Simulation summary

Q: What does HSEsol give for indium phosphide (+5.4% shear strain between [001] and [110])?
A: The calculated band gap is 1.22 eV.
Experimentally, unstrained InP (sphalerite, F-43m) has a band gap of 1.35 eV (at Γ).

Task: estimate the DD-PBE0 result for NaK₂I₃ in Immm.
Answer: calculated band gap 6.03 eV

Task: estimate the HSE06 hybrid DFT result for ZrHfSiP in R3m.
Answer: calculated band gap 0.00 eV

Task: estimate the HSE06 hybrid DFT result for CsRbSe2 in Pmc21.
Answer: calculated band gap 2.21 eV

Task: estimate the HSE03 result for PbSn₂GeSe₈ in P2/m (+3% shear strain between [100] and [010]).
Answer: calculated band gap 0.00 eV

Q: What does DFT (PBEsol) give for PbMg₂Se₃ in C2/m?
A: The calculated band gap is 0.94 eV.

Task: estimate the HSE06 hybrid DFT result for AlKSe₂ in C2.
Answer: calculated band gap 3.71 eV

Task: estimate the DFT-LDA result for HfSeS in P3m1 (3 + 3 superlattice).
Answer: calculated band gap 0.20 eV

Task: estimate the DFT (PBEsol) result for ScPOTeSe₂ in P1 (on the lattice of AlPOTeSe2).
Answer: calculated band gap 0.82 eV

Task: estimate the r2SCAN meta-GGA result for ScLuO₄ in Cm (on the lattice of LuYO4).
Answer: calculated band gap 3.77 eV

Task: estimate the DFT-LDA result for GaIn₃Se₂S₂ in Cm (at 3 GPa).
Answer: calculated band gap 0.30 eV

Task: estimate the PBEsol+D3(BJ) result for SrO2 in Cmcm.
Answer: calculated band gap 2.58 eV

Task: estimate the HSE03 result for ZnPdPtZr in F-43m.
Answer: calculated band gap 0.00 eV

Q: What does optB88-vdW give for FeB-type hafnium monoboride in Pnma?
A: The calculated band gap is 0.00 eV.
Experimentally, HfB (phase not stated) has a band gap of 0 eV (a metal, no gap).

Task: estimate the HISS result for RhTi₃ in Pm-3n (on the lattice of Ti3Au).
Answer: calculated band gap 0.00 eV

Q: What does Hartree-Fock give for AlIn₄As₅ in I-4m2 (on the lattice of In4AlP5)?
A: The calculated band gap is 7.18 eV.